Simulation summary

At the r2SCAN level, As substituting for Si at the Σ9 (221)[1-10] symmetric tilt grain boundary in diamond-cubic Si (replacing Si 0.3 Å from the boundary plane, charge state of +1, 1.33 nm² of boundary per solute) (remark: not checked against measurements; no finite-size charge correction) shows a solute binding energy relative to a substitutional site in bulk Si, negative if bound of -0.08 eV.